Relaxed structures from a DFT study of interstitial H near the interface of HfO2 on GaN(0001)

They can include metastable forms and reference structures, such as a clean host or a free molecule. Learned potentials proposed many of the starting structures, and made any amorphous part.

A periodic cell (Ga75H5Hf36N75O73, charge -1), relaxed in r2SCAN:
264
Lattice="11.4785 0 0 -0.4415 11.47 0 0.3635 -0.1144 23.3649" pbc="T T T"
N 6.714 0.426 0.072
N 8.94 2.605 0.069
N 5.773 3.378 0.078
N 2.564 3.97 0.101
N 10.965 4.727 0.128
N 4.893 6.372 0.094
N 1.828 7.021 0.118
N 10.244 7.872 0.087
N 0.992 10.255 0.09
N 0.57 1.599 0.155
N 7.001 8.629 0.194
N 4.167 9.346 0.189
N 8.005 5.639 0.272
N 9.315 10.926 0.31
N 3.668 0.979 0.353
Ga 4.366 4.568 0.73
Ga 0.551 8.43 0.696
Ga 8.814 9.075 0.73
Ga 8.476 0.849 0.783
Ga 10.725 2.915 0.811
Ga 7.541 3.791 0.787
Ga 1.252 5.254 0.784
Ga 9.831 6.112 0.833
Ga 5.844 10.079 0.828
Ga 2.798 10.595 0.753
Ga 5.387 1.626 0.877
Ga 2.244 2.195 0.898
Ga 3.552 7.601 0.87
Ga 6.622 6.86 0.95
Ga -0.35 11.395 0.96
N 8.462 0.769 2.745
N 4.436 4.58 2.723
N 1.346 5.294 2.731
N 0.511 8.392 2.681
N 8.887 9.133 2.724
N 2.727 10.663 2.731
N 5.369 1.542 2.806
N 2.265 2.246 2.829
N 10.668 3.004 2.778
N 7.567 3.82 2.757
N 9.773 6.108 2.784
N 3.573 7.62 2.786
N 5.841 9.982 2.769
N -0.394 11.429 2.846
N 6.652 6.858 2.852
Ga 6.707 0.274 3.429
Ga 3.6 0.959 3.43
Ga 8.895 2.538 3.413
Ga 5.785 3.337 3.406
Ga 2.689 4.051 3.407
Ga 11.078 4.801 3.414
Ga 8.013 5.596 3.44
Ga 1.789 7.085 3.368
Ga 10.239 7.901 3.409
Ga 7.133 8.668 3.418
Ga 4.068 9.419 3.378
Ga 0.968 10.151 3.396
Ga 9.303 10.915 3.41
Ga 0.495 1.748 3.462
Ga 4.868 6.347 3.457
N 1.788 7.018 5.285
N 4.122 9.423 5.297
N 0.892 10.218 5.31
N 6.704 0.252 5.371
N 3.589 0.945 5.376
N 0.484 1.775 5.402
N 8.889 2.531 5.377
N 5.792 3.312 5.359
N 2.704 4.034 5.365
N 11.069 4.808 5.376
N 8.007 5.603 5.39
N 4.876 6.381 5.399
N 10.26 7.898 5.375
N 7.154 8.646 5.373
N 9.305 10.933 5.365
Ga 11.517 -0.022 5.986
Ga 8.453 0.743 6.019
Ga 5.349 1.5 5.973
Ga 2.279 2.237 5.987
Ga 10.647 3.044 6.038
Ga 7.564 3.811 6
Ga 4.461 4.591 5.997
Ga 1.366 5.303 5.994
Ga 9.787 6.127 6.015
Ga 6.653 6.878 6.014
Ga 3.483 7.709 6.04
Ga 0.616 8.409 6.05
Ga 8.918 9.142 6.027
Ga 5.827 9.924 5.99
Ga 2.692 10.559 6.03
H 2.26 8.868 6.673
N 5.385 1.495 7.919
N 2.273 2.275 7.939
N 4.488 4.561 7.947
N 11.532 -0.02 7.953
N 8.462 0.721 7.977
N 10.665 3.045 8.017
N 7.582 3.795 7.956
N 1.375 5.336 7.977
N 9.768 6.097 7.987
N 6.679 6.869 7.983
N 3.61 7.586 8.036
N 0.436 8.368 8.043
N 8.878 9.155 7.993
N 5.793 9.909 7.952
N 2.722 10.718 8.002
Ga 5.804 3.268 8.539
Ga 2.721 4.054 8.549
Ga 6.681 0.21 8.588
Ga 3.619 1.019 8.558
Ga 0.53 1.745 8.598
Ga 8.887 2.501 8.589
Ga 11.093 4.85 8.641
Ga 8.001 5.591 8.588
Ga 4.919 6.334 8.623
Ga 1.816 7.13 8.617
Ga 7.113 8.662 8.639
Ga 4.028 9.402 8.602
Ga 0.942 10.173 8.572
Ga 9.351 10.923 8.643
Ga 10.169 7.876 8.673
N 6.692 0.2 10.543
N 3.643 1.019 10.49
N 5.811 3.251 10.471
N 2.759 4.038 10.495
N 7.974 5.583 10.546
N 0.926 10.198 10.519
N 0.559 1.762 10.584
N 8.887 2.48 10.567
N 4.883 6.343 10.6
N 1.788 7.114 10.621
N 10.163 7.876 10.643
N 7.106 8.677 10.603
N 4.024 9.416 10.571
N 9.37 10.93 10.617
N 11.097 4.856 10.665
Ga 2.364 2.271 11.139
Ga 10.668 3.027 11.08
Ga 7.543 3.781 11.059
Ga 4.523 4.52 11.137
Ga 1.462 5.277 11.148
Ga 0.453 8.447 11.128
Ga 2.7 10.721 11.086
Ga 8.435 0.665 11.174
Ga 5.394 1.492 11.178
Ga 6.667 6.891 11.16
Ga 3.562 7.652 11.195
Ga 11.571 -0.024 11.264
Ga 9.691 6.113 11.316
Ga 5.761 9.939 11.279
Ga 8.863 9.16 11.369
O 10.59 2.804 12.939
O 7.505 3.668 12.931
H 8.825 9.263 12.921
O 2.497 11.029 12.876
O 5.374 1.278 12.986
O 2.506 2.389 13.039
O 4.811 4.213 12.966
O 2.065 5.256 12.963
O 6.415 6.9 13.008
O 0.614 8.63 13.012
O 0.322 0.081 13.142
O 8.301 0.607 13.105
O 9.226 6.217 13.093
O 3.383 7.869 13.093
O 5.63 9.93 13.145
Hf 8.808 2.466 13.91
Hf 1.534 7.045 13.888
Hf 0.693 1.932 13.99
Hf 6.451 5.101 14.098
Hf 3.913 0.827 14.175
Hf 5.133 8.036 14.19
Hf 1.224 10.195 14.342
Hf 3.351 4.342 14.352
O 4.705 6.032 14.625
Hf 6.872 11.081 14.633
O 11.434 5.982 14.686
Hf 9.426 6.182 15.026
O 6.81 9.002 14.984
O 8.941 4.101 15.069
O 1.868 0.808 15.168
O 1.483 3.41 15.209
O 3.077 10.449 15.179
O 10.455 1.838 15.372
O 2.413 5.915 15.432
O 7.743 1.705 15.527
O 3.975 2.532 15.47
O 1.453 8.273 15.486
O 5.56 0.389 15.556
O 7.432 6.324 15.594
O 6.031 4.096 15.787
O 11.321 10.155 15.804
O 8.543 10.722 15.871
O 4.294 8.379 16.123
O 9.69 7.939 16.237
Hf 0.693 4.947 16.331
Hf 10.709 0.177 16.674
Hf 6.002 2.224 16.705
Hf 7.828 8.84 16.661
Hf 9.362 3.134 16.917
O 9.988 5.253 16.865
Hf 4.19 10.391 16.863
Hf 2.981 7.129 17.003
Hf 2.508 2.213 17.053
O 6.236 10.173 17.135
Hf -0.006 8.589 17.188
O 4.653 5.858 17.312
O 2.426 4.353 17.369
Hf 6.677 5.461 17.433
O 0.713 6.591 17.525
O 0.841 1.185 17.561
O 7.533 3.449 17.6
O 11.392 3.579 17.593
O 3.548 0.517 17.714
O 6.888 7.511 17.918
O 2.056 8.907 17.864
O 9.791 1.425 18.045
O 4.422 2.832 18.112
O 10.641 10.205 18.198
O 6.119 0.925 18.352
O 8.203 9.584 18.665
Hf 3.824 4.734 18.806
O 8.42 5.809 18.808
Hf 10.397 5.637 18.861
O 4.43 9.833 18.852
O 3.069 6.725 19.064
O 10.419 7.667 19.117
Hf 11.521 2.261 19.195
Hf 6.384 10.573 19.165
O 2.118 2.717 19.318
O 5.862 4.857 19.262
Hf 4.324 1.154 19.627
O 10.06 3.728 19.619
Hf 7.921 7.595 19.717
Hf 2.855 8.928 19.716
Hf 9.648 10.487 19.951
O 11.398 0.574 20.324
O 8.359 0.176 20.433
O 6.443 8.926 20.441
O 2.355 10.725 20.355
O 5.709 0.063 20.742
O 5.538 2.514 20.7
O 1.355 5.119 20.716
O 1.346 7.896 20.833
O 3.892 4.702 20.957
O 9.039 8.759 21.006
O 10.055 5.91 21.06
O 4.002 7.915 21.116
Hf 6.141 4.422 21.181
O 6.902 6.462 21.171
O 11.174 9.868 21.229
O 2.955 1.496 21.322
O 11.654 2.867 21.281
O 7.921 3.43 21.265
Hf 10.838 7.841 21.305
Hf 2.122 3.345 21.443
Hf 2.63 6.439 21.419
Hf 7.088 1.347 21.499
Hf 1.447 -0.054 21.617
Hf 9.974 3.934 21.666
Hf 5.782 8.025 22.062
H 8.265 5.766 22.647
H 3.989 0.976 22.701
H 9.761 10.81 22.662

A periodic cell (Ga75H5Hf36N75O73, charge +1), relaxed in HSE06:
264
Lattice="11.4785 0 0 -0.4415 11.47 0 0.3635 -0.1144 23.3649" pbc="T T T"
N 6.72 0.421 0.088
N 8.953 2.594 0.074
N 5.775 3.373 0.077
N 2.575 3.967 0.11
N 4.886 6.382 0.111
N 1.844 7.027 0.121
N 10.251 7.867 0.122
N 1.001 10.254 0.112
N 0.576 1.574 0.19
N 10.977 4.724 0.201
N 6.991 8.641 0.197
N 4.165 9.345 0.22
N 8.014 5.64 0.305
N 9.334 10.931 0.323
N 3.669 0.976 0.369
Ga 4.373 4.567 0.712
Ga 0.576 8.431 0.672
Ga 8.805 9.089 0.687
Ga 8.483 0.841 0.783
Ga 10.738 2.886 0.796
Ga 7.545 3.772 0.752
Ga 1.282 5.266 0.77
Ga 9.839 6.109 0.842
Ga 5.835 10.079 0.839
Ga 2.801 10.596 0.764
Ga 5.391 1.623 0.869
Ga 2.249 2.198 0.894
Ga 6.612 6.871 0.92
Ga 3.555 7.608 0.879
Ga -0.332 11.374 0.99
N 7.565 3.785 2.728
N 4.452 4.573 2.719
N 1.389 5.319 2.739
N 0.542 8.401 2.681
N 8.864 9.159 2.696
N 8.465 0.763 2.753
N 5.377 1.534 2.803
N 2.269 2.255 2.834
N 10.678 2.963 2.77
N 6.639 6.872 2.825
N 3.574 7.622 2.813
N 5.826 9.976 2.797
N 2.735 10.668 2.761
N 9.775 6.1 2.885
N -0.372 11.401 2.888
Ga 11.152 4.728 3.317
Ga 7.922 5.558 3.34
Ga 10.249 7.989 3.286
Ga 6.71 0.271 3.428
Ga 3.612 0.976 3.407
Ga 8.901 2.527 3.405
Ga 5.787 3.321 3.392
Ga 2.712 4.052 3.401
Ga 4.872 6.336 3.425
Ga 1.802 7.104 3.393
Ga 7.126 8.671 3.403
Ga 4.059 9.417 3.401
Ga 0.998 10.144 3.426
Ga 9.305 10.924 3.412
Ga 0.514 1.728 3.464
N 5.81 3.311 5.349
N 11.12 4.793 5.32
N 7.973 5.582 5.322
Ga 9.777 6.112 5.259
N 10.23 7.935 5.294
N 6.707 0.239 5.371
N 3.605 0.99 5.36
N 0.498 1.763 5.406
N 8.904 2.532 5.371
N 2.707 4.067 5.364
N 4.913 6.355 5.374
N 1.81 7.11 5.361
N 7.139 8.646 5.363
N 4.051 9.403 5.362
N 0.958 10.156 5.382
N 9.326 10.926 5.369
Ga 8.464 0.739 6.016
Ga 5.375 1.51 5.971
Ga 2.28 2.268 5.984
Ga 10.658 3.039 6.037
Ga 7.577 3.797 5.997
Ga 4.479 4.572 5.992
Ga 1.384 5.335 6.012
Ga 6.675 6.879 6.008
Ga 3.584 7.63 6
Ga 0.504 8.382 6.022
Ga 8.887 9.155 6.027
Ga 5.811 9.921 6
Ga 2.729 10.675 5.997
Ga 11.098 11.435 5.999
H 9.887 6.106 7.238
N 5.389 1.495 7.91
N 2.283 2.271 7.928
N 7.591 3.806 7.946
N 4.494 4.573 7.934
N 5.81 9.909 7.949
N 2.722 10.676 7.943
N 11.539 -0.019 7.952
N 8.471 0.731 7.968
N 10.676 3.054 8.009
N 1.378 5.331 7.979
N 6.683 6.872 7.967
N 3.577 7.626 7.962
N 0.481 8.38 7.98
N 8.9 9.154 7.984
N 9.79 6.102 8.24
Ga 3.623 1.001 8.538
Ga 5.808 3.271 8.538
Ga 6.694 0.216 8.587
Ga 0.539 1.745 8.598
Ga 8.896 2.509 8.593
Ga 2.738 4.046 8.552
Ga 7.953 5.581 8.639
Ga 4.902 6.357 8.599
Ga 1.82 7.121 8.619
Ga 7.129 8.663 8.644
Ga 4.048 9.41 8.598
Ga 0.95 10.187 8.569
Ga 9.355 10.938 8.645
Ga 11.15 4.8 8.727
Ga 10.213 7.947 8.725
N 6.703 0.201 10.529
N 3.645 1.01 10.459
N 5.819 3.256 10.461
N 2.768 4.038 10.487
N 0.941 10.198 10.501
N 0.568 1.764 10.568
N 8.895 2.488 10.559
N 7.971 5.585 10.57
N 4.881 6.357 10.562
N 1.799 7.117 10.597
N 7.121 8.677 10.593
N 4.033 9.417 10.55
N 9.381 10.938 10.608
N 11.12 4.846 10.703
N 10.194 7.898 10.659
Ga 2.373 2.267 11.131
Ga 10.676 3.014 11.098
Ga 7.546 3.777 11.078
Ga 4.531 4.529 11.127
Ga 0.484 8.457 11.149
Ga 2.713 10.722 11.087
Ga 8.442 0.671 11.174
Ga 5.397 1.49 11.159
Ga 1.486 5.28 11.166
Ga 6.663 6.9 11.165
Ga 3.569 7.659 11.197
Ga 11.585 -0.02 11.261
Ga 9.703 6.123 11.326
Ga 5.773 9.942 11.272
Ga 8.872 9.174 11.371
O 10.597 2.777 12.936
O 7.515 3.673 12.939
H 8.826 9.28 12.923
O 2.507 11.032 12.867
O 5.368 1.278 12.957
O 2.5 2.391 13.02
O 4.804 4.232 12.95
O 2.075 5.277 12.965
O 6.405 6.899 12.999
O 0.646 8.634 13.012
O 0.342 0.086 13.128
O 8.307 0.614 13.092
O 9.255 6.243 13.09
O 3.397 7.867 13.079
O 5.649 9.922 13.13
Hf 8.818 2.464 13.918
Hf 1.546 7.052 13.912
Hf 0.704 1.935 13.996
Hf 6.444 5.103 14.097
Hf 3.926 0.83 14.166
Hf 5.14 8.043 14.192
Hf 1.237 10.211 14.344
Hf 3.359 4.352 14.356
O 4.71 6.037 14.625
Hf 6.885 11.083 14.622
O 11.449 5.995 14.698
Hf 9.439 6.19 15.025
O 6.814 9.011 14.989
O 8.989 4.099 15.06
O 1.888 0.814 15.159
O 1.489 3.422 15.201
O 3.093 10.461 15.167
O 10.466 1.838 15.374
O 2.424 5.924 15.442
O 5.577 0.39 15.546
O 7.751 1.704 15.515
O 3.982 2.534 15.453
O 1.455 8.293 15.491
O 7.442 6.298 15.57
O 6.025 4.094 15.784
O -0.147 10.173 15.803
O 8.546 10.735 15.873
O 4.29 8.386 16.119
O 9.696 7.947 16.236
Hf 0.706 4.956 16.338
Hf 10.718 0.184 16.685
Hf 6.023 2.225 16.703
Hf 7.844 8.869 16.666
Hf 9.381 3.145 16.908
O 9.985 5.269 16.868
Hf 4.202 10.396 16.858
Hf 2.534 2.211 17.038
Hf 2.99 7.134 17.02
O 6.24 10.168 17.148
Hf 0.006 8.596 17.169
O 4.662 5.873 17.325
O 2.442 4.343 17.357
Hf 6.691 5.464 17.42
O 0.727 6.602 17.519
O 0.849 1.218 17.554
O 7.548 3.451 17.578
O 11.384 3.622 17.629
O 3.553 0.517 17.709
O 6.929 7.501 17.9
O 2.065 8.9 17.871
O 9.813 1.445 18.044
O 4.429 2.821 18.103
O 10.642 10.201 18.195
O 6.117 0.919 18.352
O 8.21 9.579 18.676
Hf 3.841 4.724 18.791
O 8.418 5.791 18.832
Hf 10.387 5.62 18.866
O 4.423 9.86 18.854
O 3.067 6.711 19.089
O 10.42 7.643 19.145
Hf 11.535 2.264 19.198
O 5.875 4.84 19.245
Hf 6.388 10.57 19.168
O 2.133 2.746 19.335
Hf 4.341 1.138 19.617
O 10.075 3.72 19.65
Hf 7.925 7.591 19.714
Hf 2.851 8.949 19.721
Hf 9.653 10.48 19.956
O 11.407 0.568 20.317
O 8.366 0.17 20.433
O 6.445 8.913 20.427
O 2.342 10.732 20.358
O 5.724 0.059 20.745
O 5.556 2.503 20.694
O 1.338 5.126 20.785
O 1.348 7.908 20.84
O 3.899 4.705 20.945
O 9.042 8.748 21.011
Hf 6.161 4.408 21.148
O 10.061 5.897 21.093
O 3.996 7.949 21.129
O 6.889 6.463 21.183
O 2.96 1.484 21.338
O 11.681 2.853 21.308
O 7.937 3.421 21.285
Hf 10.84 7.833 21.294
O 11.162 9.87 21.258
Hf 2.152 3.347 21.419
Hf 2.639 6.445 21.393
Hf 7.097 1.337 21.496
Hf 1.442 -0.043 21.619
Hf 9.994 3.924 21.668
Hf 5.777 8.028 22.045
H 3.976 0.97 22.717
H 8.306 5.768 22.677
H 9.813 10.833 22.68

A periodic cell (Ga75H5Hf36N75O73, charge +1), relaxed in HSE06:
264
Lattice="11.4785 0 0 -0.4415 11.47 0 0.3635 -0.1144 23.3649" pbc="T T T"
N 6.722 0.425 0.079
N 8.952 2.604 0.076
N 5.779 3.384 0.074
N 2.568 3.98 0.111
N 10.978 4.724 0.143
N 4.891 6.39 0.12
N 1.837 7.026 0.145
N 10.253 7.874 0.095
N 0.997 10.255 0.112
N 0.574 1.593 0.179
N 7.002 8.639 0.207
N 4.167 9.348 0.215
N 8.011 5.64 0.266
N 9.332 10.928 0.327
N 3.669 0.982 0.362
Ga 4.373 4.574 0.716
Ga 0.557 8.431 0.698
Ga 8.821 9.079 0.718
Ga 8.487 0.848 0.778
Ga 10.734 2.912 0.811
Ga 7.55 3.79 0.77
Ga 1.261 5.263 0.796
Ga 9.836 6.109 0.817
Ga 5.843 10.083 0.839
Ga 2.8 10.6 0.76
Ga 5.394 1.631 0.863
Ga 2.248 2.203 0.893
Ga 6.634 6.861 0.939
Ga 3.555 7.61 0.891
Ga -0.334 11.39 0.98
N 8.469 0.765 2.746
N 7.576 3.816 2.746
N 4.445 4.576 2.716
N 0.515 8.394 2.705
N 8.884 9.137 2.722
N 5.382 1.543 2.796
N 2.27 2.259 2.829
N 10.679 3.003 2.783
N 1.358 5.317 2.758
N 9.779 6.102 2.776
N 6.666 6.857 2.843
N 3.58 7.622 2.817
N 5.827 9.979 2.793
N 2.733 10.67 2.754
N -0.372 11.418 2.877
Ga 6.714 0.276 3.417
Ga 3.612 0.981 3.396
Ga 8.903 2.537 3.397
Ga 5.798 3.337 3.383
Ga 2.698 4.06 3.394
Ga 11.086 4.8 3.398
Ga 8.02 5.588 3.414
Ga 4.89 6.335 3.419
Ga 1.799 7.104 3.386
Ga 10.227 7.896 3.369
Ga 7.13 8.666 3.396
Ga 4.059 9.42 3.393
Ga 0.985 10.144 3.41
Ga 9.311 10.917 3.395
Ga 0.506 1.75 3.452
N 5.806 3.31 5.343
N 6.704 0.239 5.363
N 3.605 0.991 5.351
N 0.5 1.761 5.396
N 8.9 2.528 5.367
N 2.706 4.065 5.358
N 11.095 4.814 5.367
N 8.011 5.59 5.37
N 4.913 6.352 5.369
N 1.818 7.108 5.354
N 10.218 7.886 5.352
N 7.128 8.647 5.359
N 4.049 9.405 5.355
N 0.958 10.164 5.368
N 9.326 10.931 5.355
Ga 8.463 0.74 5.997
Ga 5.374 1.512 5.955
Ga 2.279 2.269 5.968
Ga 10.66 3.039 6.015
Ga 7.574 3.803 5.982
Ga 4.476 4.571 5.979
Ga 1.378 5.33 5.994
Ga 9.778 6.095 5.978
Ga 6.68 6.868 5.992
Ga 3.586 7.628 5.982
Ga 0.508 8.386 5.982
Ga 8.885 9.158 5.982
Ga 5.808 9.922 5.985
Ga 2.727 10.677 5.98
Ga 11.096 11.437 5.978
N 11.534 -0.019 7.94
N 5.386 1.492 7.899
N 2.28 2.269 7.918
N 7.584 3.797 7.941
N 4.486 4.569 7.926
N 0.5 8.39 7.949
N 5.804 9.909 7.942
N 2.721 10.677 7.932
N 8.466 0.722 7.958
N 10.667 3.043 7.998
N 1.375 5.333 7.973
N 9.773 6.098 7.955
N 6.679 6.871 7.964
N 3.582 7.625 7.95
N 8.879 9.17 7.958
Ga 3.621 1.002 8.52
Ga 5.803 3.271 8.519
Ga 2.727 4.046 8.535
Ga 10.191 7.904 8.49
Ga 0.948 10.19 8.54
Ga 6.69 0.215 8.57
Ga 0.535 1.749 8.576
Ga 8.888 2.502 8.567
Ga 11.09 4.834 8.613
Ga 8 5.588 8.569
Ga 4.904 6.35 8.579
Ga 1.829 7.12 8.586
Ga 7.118 8.658 8.608
Ga 4.044 9.408 8.579
Ga 9.352 10.937 8.615
H 10.963 6.946 10.235
N 3.644 1.011 10.444
N 5.802 3.243 10.447
N 6.703 0.192 10.52
N 8.893 2.466 10.542
N 2.757 4.035 10.475
N 7.954 5.559 10.529
N 4.878 6.347 10.547
N 10.35 7.724 10.513
N 4.034 9.41 10.539
N 0.95 10.225 10.48
N 0.563 1.759 10.552
N 1.805 7.118 10.581
N 7.137 8.661 10.577
N 9.383 10.9 10.598
N 11.089 4.857 10.659
Ga 7.527 3.744 11.048
Ga 5.391 1.484 11.149
Ga 2.369 2.263 11.117
Ga 10.674 3.007 11.063
Ga 4.521 4.52 11.116
Ga 1.477 5.273 11.146
Ga 6.651 6.877 11.141
Ga 2.728 10.732 11.078
Ga 8.436 0.666 11.168
Ga 3.579 7.647 11.187
Ga 0.572 8.513 11.155
Ga 11.588 -0.013 11.254
Ga 8.814 9.201 11.342
Ga 5.761 9.943 11.264
Ga 9.611 5.979 11.392
H 9.115 9.007 12.837
O 5.36 1.266 12.946
O 10.593 2.785 12.911
O 7.529 3.665 12.915
O 4.811 4.227 12.938
O 2.07 5.27 12.944
O 2.503 11.017 12.858
O 2.5 2.378 13.005
O 6.411 6.892 12.975
O 0.632 8.629 13.002
O 0.33 0.082 13.115
O 8.321 0.584 13.091
O 9.205 6.22 13.117
O 3.396 7.86 13.065
O 5.663 9.907 13.114
Hf 8.822 2.453 13.915
Hf 1.545 7.041 13.905
Hf 0.698 1.936 13.983
Hf 6.46 5.097 14.085
Hf 3.916 0.83 14.16
Hf 5.145 8.037 14.183
Hf 3.367 4.346 14.345
Hf 1.235 10.206 14.35
O 4.723 6.035 14.608
O 11.442 5.988 14.681
Hf 6.882 11.088 14.654
O 6.829 9.004 14.972
O 1.87 0.802 15.14
O 8.975 4.086 15.062
Hf 9.44 6.18 15.063
O 1.494 3.419 15.178
O 3.087 10.464 15.164
O 10.463 1.833 15.356
O 3.97 2.532 15.448
O 2.431 5.915 15.419
O 5.561 0.397 15.54
O 7.745 1.69 15.506
O 1.464 8.287 15.474
O 7.439 6.296 15.571
O 6.024 4.087 15.762
O 11.327 10.153 15.802
O 8.551 10.727 15.866
O 4.292 8.386 16.1
O 9.69 7.934 16.244
Hf 0.712 4.941 16.326
Hf 10.729 0.177 16.678
Hf 6.01 2.226 16.702
Hf 7.837 8.858 16.666
Hf 9.38 3.136 16.916
O 10 5.254 16.868
Hf 4.195 10.394 16.855
Hf 2.989 7.129 17.005
Hf 2.528 2.215 17.051
O 6.24 10.182 17.118
Hf 0.012 8.586 17.193
O 4.654 5.857 17.307
O 2.442 4.346 17.35
Hf 6.674 5.462 17.418
O 0.855 1.193 17.55
O 0.75 6.594 17.487
O 7.54 3.454 17.572
O 11.402 3.581 17.587
O 3.556 0.521 17.708
O 6.895 7.505 17.893
O 2.065 8.899 17.864
O 9.81 1.436 18.032
O 4.432 2.83 18.098
O 10.628 10.203 18.187
O 6.117 0.919 18.343
O 8.193 9.573 18.668
Hf 3.83 4.734 18.803
O 8.427 5.825 18.812
O 4.43 9.837 18.838
Hf 10.393 5.643 18.87
O 3.077 6.72 19.067
O 10.512 7.663 19.111
Hf 11.537 2.26 19.189
O 5.87 4.852 19.245
Hf 6.38 10.572 19.161
O 2.137 2.734 19.317
Hf 4.338 1.152 19.619
O 10.082 3.728 19.62
Hf 7.877 7.595 19.721
Hf 2.863 8.922 19.72
Hf 9.649 10.478 19.948
O 11.412 0.561 20.305
O 8.363 0.165 20.424
O 6.43 8.924 20.443
O 2.35 10.706 20.365
O 5.722 0.063 20.732
O 5.557 2.504 20.69
O 1.375 5.119 20.76
O 1.369 7.897 20.86
O 3.912 4.699 20.955
O 9.047 8.726 20.971
O 10.079 5.902 21.056
O 4.006 7.919 21.128
Hf 6.16 4.405 21.157
O 6.881 6.462 21.182
O 2.958 1.483 21.322
O 11.674 2.852 21.279
O 7.939 3.414 21.268
Hf 10.854 7.836 21.293
O 11.156 9.87 21.251
Hf 2.141 3.344 21.437
Hf 2.647 6.438 21.441
Hf 7.102 1.338 21.491
Hf 1.448 -0.058 21.612
Hf 9.998 3.925 21.662
Hf 5.775 8.03 22.075
H 8.271 5.763 22.642
H 3.978 0.973 22.71
H 9.806 10.811 22.684
